Calculated properties

Ba₂Zn₃In₄Al (space group P4̄m2) by DFT-r2SCAN => In 5p electron count per atom (filled states) 2.8, centroid of the occupied In 5p PDOS (EF = 0) -2.30 eV, Al 3p electron count per atom (filled states) 2.4, centroid of the occupied Al 3p PDOS (EF = 0) -2.98 eV